Calculated properties

When Ti2LaKO6 (P4/mmm) (-2.4% (001) biaxial strain) is calculated with AM05 (remark: doubtful), the harmonic mean of the directional hole effective masses is 1.121 m₀.
When ordered Hf0.5Ti0.5Se2 (P21/m) is calculated with GGA-PBEsol, the mean atomic volume is 21.0 Å³ per atom.
When scheelite-type silver pertechnetate (I41/a) (+3% [001] uniaxial strain) is calculated with optB88-vdW, the CBM effective mass is 1.04 m₀.
When a freestanding sheet of Mo2WS6 is calculated with GGA-PBE, the ionisation energy is 5.87 eV.
We ran HSE06@PBE on HfGeSi4N8 (Pm) and found that its calculated direct band gap is 4.286 eV.
When AlGaInP3 (P3m1) is calculated with PET-OMat-S (machine-learned potential), the formation energy per atom is -0.40 eV per atom.
When Y2ScInN4 (I-4m2) is calculated with PET-MAD-S 1.6 (machine-learned potential), the lowest ω_opt(Γ) (< 0 if imaginary) is 98.16 cm^-1.
When IrO2 (Pa-3) (+1% biaxial strain in the (111) plane) is calculated with GGA-PBEsol, the lowest ω_opt(Γ) (< 0 if imaginary) is 185.2 cm^-1.